According to PET-OMAD-S (machine-learned potential), InB2N3 (Cm) has a formation energy of -0.71 eV/atom.